(104)-oriented NbRe₂Rh₅ surface in Pmmn by DFT-r2SCAN => E_surf 2.89 J/m^2
NiZnP2 in P-3m1, (01-11) surface, no spin by DFT-r2SCAN (remark: perhaps lowered by a distortion) => E_surf 0.58 J/m^2
(11̄0)-oriented Fe₂(S₂)(SO₄)₂·22H₂O surface in P1̄ by r2SCAN+rVV10 => E_surf 0.23 J/m^2
LiCdBi in F-43m, (331) surface by r2SCAN+D4 (remark: perhaps lowered by a distortion) => E_surf 0.47 J/m^2
(310)-oriented HgTeO₂F₂ surface in Cmcm by DFT-r2SCAN (remark: perhaps lowered by a distortion) => E_surf 0.25 J/m^2
(0001)-oriented FeMoF₆ surface in R3̄ by r2SCAN+U => E_surf 0.98 J/m^2
(001)-oriented RbSrBr₃ surface in Pnma by DFT-r2SCAN => E_surf 0.25 J/m^2
Ba2Fe3RuGe4 in C2, (11-1) surface by DFT-r2SCAN => E_surf 0.79 J/m^2
(101̄)-oriented NaYbScS₃ surface in C2/m by DFT-r2SCAN => E_surf 0.48 J/m^2
(100)-oriented LiBa₃RuNb₄O₁₅ surface in Pmc2₁ by DFT-r2SCAN => E_surf 0.98 J/m^2
(101̄1)-oriented Fe₆ZnAlC₂ surface in R3̄m by DFT-r2SCAN => E_surf 2.38 J/m^2
RbKBa5MgFe4W2O19 in P3m1, (0001) surface by DFT-r2SCAN (remark: may be polar) => E_surf 0.86 J/m^2
(101̄1)-oriented U₂Os₃Si surface in P6₃/mmc by DFT-r2SCAN => E_surf 1.97 J/m^2
(010)-oriented NaAsSe₂ surface in Pc by r2SCAN+rVV10 => E_surf 0.22 J/m^2
(111)-oriented V₃O₄ surface in I4/mmm by DFT-r2SCAN => E_surf 1.13 J/m^2
(113)-oriented Co₆RhPt surface in P4/mmm by DFT-r2SCAN => E_surf 2.32 J/m^2
(112̄2)-oriented KHgAs surface in P6₃/mmc by r2SCAN+rVV10 (remark: perhaps lowered by a distortion) => E_surf 0.50 J/m^2
V12Cu3Ga4AlN4 in R3, (01-12) surface by DFT-r2SCAN => E_surf 2.52 J/m^2
(111̄)-oriented NaCdInSb₂ surface in P2/m by r2SCAN+rVV10 => E_surf 0.38 J/m^2
ScTi2N2 in Immm, (001) surface by DFT-r2SCAN => E_surf 2.06 J/m^2
(102)-oriented PtSnSe₃ surface in Pnma by r2SCAN+rVV10 => E_surf 0.36 J/m^2
(111)-oriented CsBiMn₄Te₃ surface in Amm2 by DFT-r2SCAN => E_surf 0.40 J/m^2
(110)-oriented Li₂Mn₂GaTe₅ surface in Cc by DFT-r2SCAN => E_surf 0.29 J/m^2
(011̄2)-oriented Fe₄Al₂O₉ surface in P3̄c1 by DFT-r2SCAN => E_surf 1.42 J/m^2